formula & space group & system & functional & remark & result \\
\hline
zircon-type thulium vanadate (110) & - & 5.0 Å film & PBEsol+SOC & - & γ_surf 0.76 J m-2 \\
Cs₂K₂HgSb₂ (112̄0) & R3̄m, rhombohedral & 12.2 Å film & TM & - & theoretical minimum direct band gap 0.665 eV \\
Hf₆IrSb₂ & P31m, trigonal & neutral vacancy on the Hf sublattice (V_Hf) (13-fold site), 27-atom cell & DFT (r2SCAN) & - & mean radial shift ⟨Δr⟩ of the defect's first neighbours (negative if inward) -0.004 Å; greatest distance moved by any host atom 0.119 Å \\
W₃Te₄ (0001) & R3̄, rhombohedral & 7.8 Å film & SOGGA & doubtful: it includes the strain energy of another functional's geometry & γ_surf 0.89 J m-2 \\
Ru2Ni3Al2Si3 & Amm2 & - & DFT (PBEsol) & - & bulk modulus B0 216 GPa \\
Co₄NiCu₂ (112̄0) & R3m, rhombohedral & 4.9 Å film & WC & doubtful: it includes the strain energy of another functional's geometry & γ_surf 2.84 J m-2 \\
ordered ScTe₀.₅Se₀.₅ & P6₃/mmc, hexagonal & Cl-on-Te substitution (Cl_Te), 1 in 8 & r2SCAN+SOC & doubtful: it includes the strain energy of another functional's geometry & substitutional energy 0.29 eV \\
TiRh₂Sn & I4/mmm, tetragonal & - & DFT (PBEsol) & doubtful: the average over energy may be far from the value at the Fermi level itself, and can even change the other way & D(E) averaged from about 0.4 eV below to about 0.4 eV above EF 0.600 states/eV per atom \\
SrCa2Pt9 & C2/m & Hf substituting for Ca, 1 in 6 & r2SCAN+SOC & doubtful: it includes the strain energy of another functional's geometry & substitutional energy 0.69 eV \\
Ti₄TaMo₃C₆ & P1, triclinic & - & HISS+SOC & - & D(E) averaged from about 0.4 eV below to about 0.4 eV above EF 0.299 states/eV per atom \\
Sr₃Ga₃N₅ & P1̄, triclinic & - & HSE12 & - & theoretical largest energy gap near the Fermi level 2.965 eV; theoretical energy of the lowest unoccupied state relative to the highest occupied state 2.965 eV \\
RhCo₂Ni (100) & I4/mmm, tetragonal & 7.1 Å film & PBEsol+DMFT & - & maximum PM-phase persistent d-shell moment 1.566 μB; largest instantaneous d-electron local moment 1.884 μB; mass enhancement factor 3.541 \\